At the PBEsol ΔSCF on r²SCAN+rVV10 geometries level, a C atom (in C7H9Mn; bonded to H, 2 C and Mn; one of 4 alike) of the adsorbed product of the step O-H* + Mn(EtCp)2 → O-Mn(EtCp)* + EtCpH on silanol-terminated SiO₂ (α-cristobalite, (101) face) with 4.9 single ≡Si–OH sites per nm² (coverage 0.61 per nm²) (remark: its lab check passed, but had no case like this; the product may have lower forms) shows a C 1s binding energy (referenced to the vacuum level of the adsorbate-free surface, calibrated to one measured line) of 289.53 eV.
According to HSE06 ΔSCF on r²SCAN+rVV10 geometries, a C atom (in C4H10O3P; bonded to 2 H, C and P) of reacted BuPO3H2 (split into C4H10O3P (on Hf) and H (on O)) on amorphous HfO2 with 6.7 OH per nm² (coverage 0.42 per nm²) (remark: its lab check passed, but had no case like this; one small patch, and a learned potential made the glass; other products may be lower) has a C 1s binding energy (referenced to the vacuum level of the adsorbate-free surface, calibrated to one measured line) of 289.53 eV.